Computed values

TiZr$_{2}$N in P6$_{3}$/mmc, (10-10) surface plane, 11.0 Å thick film by DFT-LDA => density of states within about 0.2 eV of the Fermi level 1.311 states/eV per atom
TiAg2Al, (110) film, about 8 Å thick, with Ta for the outermost Ti by DFT-LDA => density of states within about 0.2 eV of the Fermi level 0.649 states/eV per atom
SnNiNb in F-43m, (110) surface plane, 10.5 Å thick film by r2SCAN meta-GGA => density of states within about 0.2 eV of the Fermi level 0.447 states/eV per atom
Sn$_{4}$Co in I4$_{1}$/acd, (110) surface plane, 6.5 Å thick film by HSE06 hybrid DFT => density of states within about 0.2 eV of the Fermi level 0.491 states/eV per atom
Ni$_{8}$Nb in I4/mmm, (100) surface plane, 7.5 Å thick film by DFT (PBEsol) => density of states within about 0.2 eV of the Fermi level 1.512 states/eV per atom, spin polarisation near the Fermi level -54.28 %, largest spin moment on one atom 0.618 μB
GaCoFe in I4mm, (100) surface plane, 4.3 Å thick film by r2SCAN meta-GGA => density of states within about 0.2 eV of the Fermi level 0.710 states/eV per atom, spin polarisation near the Fermi level -58.50 %, largest spin moment on one atom 3.108 μB
Ga$_{3}$MgCa in I-4m2, (100) surface plane, 6.3 Å thick film by HSE06 hybrid DFT (remark: doubtful: the cells may differ in a second way, such as a distortion that only some of them made, so their differences needn't come from the stated change) => density of states within about 0.2 eV of the Fermi level 0.564 states/eV per atom
Cu$_{2}$Nb, (110) thin film, thickness ≈ 10 Å, indexed as {100} in the underlying cubic cell by r2SCAN meta-GGA => density of states within about 0.2 eV of the Fermi level 0.697 states/eV per atom
In$_{2}$Mg$_{2}$Sr$_{2}$Ba in R-3m, (11-20) surface plane, 7.8 Å thick film by r2SCAN meta-GGA => density of states within about 0.2 eV of the Fermi level 1.047 states/eV per atom
Ba3Al2Sn2 in Immm, (100) surface, 11.4 Å film by r2SCAN meta-GGA => density of states within about 0.2 eV of the Fermi level 0.857 states/eV per atom
ZnAu$_{2}$PtSc$_{4}$ in R-3m by DFT (PBEsol) => density of states within about 0.2 eV of the Fermi level 0.689 states/eV per atom, shear modulus (Hill average) 41.26 GPa, Young's modulus (Hill average) 110.4 GPa, elastic constant C11 180.0 GPa, elastic constant C12 90.84 GPa, elastic constant C13 72.42 GPa
Mg2NiGa3 in Cmcm, (010) surface, 4.2 Å film by r2SCAN meta-GGA (remark: doubtful) => density of states within about 0.2 eV of the Fermi level 0.519 states/eV per atom
IrLi$_{2}$Si$_{3}$ in P6$_{3}$/mmc, (10-10) surface plane, 12.9 Å thick film by r2SCAN meta-GGA => density of states within about 0.2 eV of the Fermi level 0.230 states/eV per atom
V6Ga2C in I4/mmm, (101) surface, 8.8 Å film by HSE06 hybrid DFT => density of states within about 0.2 eV of the Fermi level 0.394 states/eV per atom
Pd2Ga2Al in P-3m1, (11-20) surface, 8.4 Å film by rev-vdW-DF2 (remark: doubtful) => density of states within about 0.2 eV of the Fermi level 0.416 states/eV per atom
NaCl-type GaTe by r2SCAN meta-GGA => density of states within about 0.2 eV of the Fermi level 0.400 states/eV per atom, mean Fermi velocity 11.31 10⁵ m/s